DFT results

When the transition state of the gas-phase abstraction Ti(CH3)2Cp2 + Cl → Ti(CH2)(CH3)Cp2 + HCl (on the doublet potential energy surface) is calculated with ωB97X-D3(BJ), the imag. freq. (abs. value) is 858 cm-1, the net charge of the first reactant fragment from Hirshfeld population analysis is 0.24 e and the net spin population (α − β) on the first reactant moiety is 0.72.
We ran ωB97X-D3(BJ) on the transition state of the gas-phase reaction Hf(MeCp)2(CH3)2 + cyclo[CH2SiH2CH2SiH2] → Hf(CH2SiH2CH2SiH2(cyclo[CHCHCHCHC(CH3)]))(MeCp)(CH3)2 (singlet path; second reactant: a molecular model of a carbosilane ring of two Si; surface modeled: a low-k organosilicate) (remark: another of the model's groups binds in the highest saddle, which may lie too low) and found that its imag. freq. (abs. value) is 194 cm-1, its Hf–H bond length for the shorter additional bond between the two reactants is 2.15 Å, its Hf-H Mayer bond index for the shorter of the additional bonds between the reactant fragments is 0.21, its r(Hf-H) for the longer additional inter-reactant bond is 2.68 Å, its bond order (Mayer) of the longer extra hafnium–hydrogen bond joining the two reactants is 0.13 and its Hf–Si bond length (additional bond between the reactants) is 2.95 Å.
When the transition state of the gas-phase abstraction CoH(PF3)4 + Cl → Co(PF3)4 + HCl (doublet path) is calculated with ωB97X-V, the imag. freq. (abs. value) is 881 cm-1, the Co–Cl bond length (additional bond between the reactants) is 2.61 Å, the order of the additional cobalt-chlorine bond between the two reacting species from Mayer analysis is 0.41, the net charge of the first reactant fragment from Hirshfeld population analysis is 0.21 e and the net spin population (α − β) on the first reactant moiety is 0.90.
We ran ωB97X-D3(BJ) on the Al(CH$_{3}$)$_{2}$Cl + SiH(CH$_{3}$)$_{3}$ → AlH(CH$_{3}$)Cl + Si(CH$_{3}$)$_{4}$ TS (ligand exchange, gas phase) (singlet reaction channel) and found that its imag. freq. (abs. value) is 262 cm-1, its Al–Si bond length (additional bond between the reactants) is 2.68 Å, its order of the additional aluminum-silicon bond between the two reacting species from Mayer analysis is 0.27 and its net charge of the first reactant fragment from Hirshfeld population analysis is -0.10 e.
We ran ωB97X-D3(BJ) on the transition state of the gas-phase abstraction Sc(Me-amd)3 + H → Sc(CH3NC(CH2)NCH3)(Me-amd)2 + H2 (doublet path; Me-amd: N,N'-dimethylacetamidinate) and found that its imag. freq. (abs. value) is 1469 cm-1, its net charge of the first reactant fragment from Hirshfeld population analysis is 0.01 e and its net spin population (α − β) on the first reactant moiety is 0.57.
When the transition state of the gas-phase oxidative addition Ir(hfac)(CO)2 + SiH4 → IrH(SiH3)(hfac)(CO)2 (singlet path; hfac: hexafluoroacetylacetonate) is calculated with ωB97X-D3(BJ), the imag. freq. (abs. value) is 165 cm-1 and the net charge of the first reactant fragment from Hirshfeld population analysis is -0.02 e.
We ran ωB97X-D3(BJ) on the first-order saddle point on the gas-phase addition pathway from MoOCl$_{4}$ + HCOOH to Mo(HCOO)(OH)Cl$_{4}$ (singlet reaction channel) and found that its imag. freq. (abs. value) is 48 cm-1 and its net charge of the first reactant fragment from Hirshfeld population analysis is -0.05 e.
When the gas-phase silylation TS for WBr₅ + SiHCl₃ → W(SiCl₃)Br₄ + HBr (doublet path) is calculated with ωB97X-D3(BJ), the imag. freq. (abs. value) is 694 cm-1, the W–H bond length (additional bond between the reactants) is 1.91 Å, the order of the additional tungsten-hydrogen bond between the two reacting species from Mayer analysis is 0.26, the net charge of the first reactant fragment from Hirshfeld population analysis is 0.07 e and the net spin population (α − β) on the first reactant moiety is 0.95.
When the TS of the protolysis WF$_{6}$(g) + CH$_{3}$C(O)OH(g) → W(CH$_{3}$C(O)O)F$_{5}$(g) + HF(g) (singlet reaction channel) is calculated with ωB97X-V, the imag. freq. (abs. value) is 104 cm-1 and the net charge of the first reactant fragment from Hirshfeld population analysis is -0.13 e.
When the transition state of the gas-phase oxidative addition CuCp + SiH2Cl2 → CuH(SiHCl2)Cp (reaction in the triplet state) is calculated with ωB97X-D3(BJ), the imag. freq. (abs. value) is 106 cm-1, the net charge of the first reactant fragment from Hirshfeld population analysis is 0.39 e and the net spin population (α − β) on the first reactant moiety is 1.34.
We ran ωB97X-D3(BJ) on the transition state of the gas-phase reaction Ru(EtCp)(dmpd) + Si(NH2)4 → Ru(dmpd)(NH2) + Si(NH2)3(cyclo[C(CH2CH3)CHCHCHCH]) (singlet path, step 1 of 2; second reactant: a molecular model of an amino group; surface modeled: silicon nitride; dmpd: 2,4-dimethylpentadienyl) (remark: another of the model's groups binds in the highest saddle, which may lie too low) and found that its imag. freq. (abs. value) is 95 cm-1, its Ru–N bond length (additional bond between the reactants) is 2.13 Å, its order of the additional ruthenium-nitrogen bond between the two reacting species from Mayer analysis is 0.56 and its net charge of the first reactant fragment from Hirshfeld population analysis is 0.02 e.
When the transition state of the gas-phase oxidative addition Rh(hfac)(CO) + H2O → RhH(hfac)(OH)(CO) (singlet path; hfac: hexafluoroacetylacetonate) is calculated with ωB97X-D3(BJ), the imag. freq. (abs. value) is 1018 cm-1 and the net charge of the first reactant fragment from Hirshfeld population analysis is 0.14 e.
We ran ωB97X-D3(BJ) on the transition state of the gas-phase protolysis MoHCp(CO)3 + HCl → MoHCl(CO)3 + CpH (singlet reaction channel) and found that its imag. freq. (abs. value) is 94 cm-1 and its net charge of the first reactant fragment from Hirshfeld population analysis is -0.05 e.
We ran ωB97X-D3(BJ) on the barrier-top structure of the gas-phase oxygen transfer RuH$_{2}$(PF$_{3}$)$_{3}$ + N$_{2}$O → RuH$_{2}$(O)(PF$_{3}$)$_{3}$ + N$_{2}$ (triplet pathway, step 1 of 2) and found that its imag. freq. (abs. value) is 197 cm-1, its Ru–N bond length (additional bond between the reactants) is 2.42 Å, its order of the additional ruthenium-nitrogen bond between the two reacting species from Mayer analysis is 0.38, its net charge of the first reactant fragment from Hirshfeld population analysis is 0.36 e and its net spin population (α − β) on the first reactant moiety is 0.95.
When the Rh(CH$_{2}$CHCH$_{2}$)(CO)$_{2}$ + HBr → RhBr(CO)$_{2}$ + CH$_{3}$CHCH$_{2}$ TS (protolysis, gas phase) (singlet reaction channel) is calculated with ωB97X-D3(BJ), the imag. freq. (abs. value) is 1044 cm-1, the Rh–H bond length (additional bond between the reactants) is 1.78 Å, the order of the additional rhodium-hydrogen bond between the two reacting species from Mayer analysis is 0.26 and the net charge of the first reactant fragment from Hirshfeld population analysis is 0.23 e.
When the transition state of the gas-phase protolysis B(CH3)3 + CH3OH → B(CH3)2(OCH3) + CH4 (singlet path) is calculated with ωB97X-D3(BJ), the imag. freq. (abs. value) is 1374 cm-1, the B–H bond length (additional bond between the reactants) is 1.44 Å, the order of the additional boron-hydrogen bond between the two reacting species from Mayer analysis is 0.17 and the net charge of the first reactant fragment from Hirshfeld population analysis is -0.08 e.